DFT results

Ba4Al8O15 (space group #182) by r2SCANh → magnetic moment 0.0 μB/atom
PdPtBe4 (space group #216), spin-orbit: if heavy by the bands' velocities (r2SCAN, with PBEsol's spin-orbit correction) → plasma energy in r2SCAN, with any correction for spin-orbit coupling 6.90 eV
Pt4SnGe3Te4 (space group #146), temperature: 300, bands: hse06, carriers: holes, doping: 19 by phonons at Γ and the response to a field (r2SCAN+rVV10) → static permittivity, as AMSET was given it 33.7, polar phonon's effective energy 22 meV
ZnGe3As2 (space group #119) by DFT-HSE06 → theoretical band gap 0.0 eV
Li2BiSbS4 (space group #10) by r2SCAN+rVV10 → formation energy -0.8 eV/atom
delafossite YCuO2 (space group #166), temperature: 300 by Boltzmann equation in r2SCAN+U → mean width of the phonons, as a share of their frequency, at 300 K by the Boltzmann equation in r2SCAN+U 1.63 %, share of the lattice thermal conductivity that is tunnelling between modes at 300 K by the Boltzmann equation in r2SCAN+U 0.47 %
Al2SbAs (space group P-4m2) by r2SCAN+rVV10 → shear modulus 38 GPa, Young's modulus 95 GPa
Sr6ZrO8 (space group Fm-3m) by DFT-r2SCAN → formation energy -3.2 eV/atom